Computed values

Formula  Symmetry  System  Theory  Remark  Equilibrium Ea for Hf-vacancy-assisted diffusion from the ground-state site, Hf-rich [eV]  Q (V_C mechanism, equilibrium, Hf-rich, from the most stable site) [eV]  Q (V_Hf mechanism, equilibrium, C-rich, from the most stable site) [eV]  Equilibrium Ea for C-vacancy-assisted diffusion from the ground-state site, C-rich [eV]
HfC  Fm3̄m  Zn solute, Δμi ≤ 0 and vacancy E_f ≥ 0 as the only bounds on the rich limits, no limits from other compounds  optB86b-vdW on r2SCAN geometries  the same calculation in r2SCAN missed its lab check  14.76  3.63  10.51  5.04